Formula, Case, Theory, Remark, Result
amorphous gallium-zinc oxide (2:1 Ga:Zn), "Zn atom (bonded to 4 O at 1.86 to 2.17 Å), defect-free, quenched sample 5", HSE06 on r2SCAN geometries, such values missed their lab check; a learned potential made the glass, ⁶⁷Zn NMR quadrupolar coupling parameter C_Q 36.0 MHz
amorphous gallium-zinc oxide (1:2 Ga:Zn), "Zn atom (bonded to 4 O; to 5 O without the defect; 3.69 Å from the defect) at an O vacancy with one H 2.1 Å away (charge +1; as H on metal; the missing O was bonded to 3 Ga; the metals nearest to the vacant site are Ga at 1.9 Å, Ga at 2.2 Å, Ga at 2.4 Å, Zn at 2.6 Å and Zn at 2.7 Å)", HSE06 on r2SCAN geometries, such values missed their lab check; a learned potential made the glass, ⁶⁷Zn NMR quadrupolar coupling parameter C_Q 16.8 MHz
amorphous gallium-zinc oxide (1:5 Ga:Zn), "Zn atom (bonded to 4 O; 3.18 Å from the defect) at an O vacancy with one H 2.8 Å away (charge -1; as H on metal; the missing O was bonded to 1 Ga and 2 Zn; the metals nearest to the vacant site are Zn at 1.5 Å, Ga at 1.6 Å, Zn at 1.9 Å, Zn at 3.2 Å and Zn at 3.5 Å)", DFT-r2SCAN, "such values missed their lab check; a learned potential made the glass; metals trap two of the electrons, and in HSE06 such forms are almost never as stable as charge +1", ⁶⁷Zn NMR quadrupolar coupling parameter C_Q -19.2 MHz; electric-field-gradient (EFG) asymmetry η 0.83